crystal	case	functional	remark	ETS − [E(neutral passivated site) + E(H₂, gas)] [eV]
dangling bond of Ge3≡Ge• type near the Ge(001)/Al₂O₃ interface	0.7 Å into the Ge from interface 1, the upper (001) face of Ge against Al2O3, total charge 0, reaction: Ge-H + H′2 → Ge-H′ + HH′	r2SCAN meta-GGA	one path at one site in one model; an end point may not be fully relaxed; more than one step, with one saddle converged; HSE06 and r2SCAN have different tops; not checked against measurements	0.97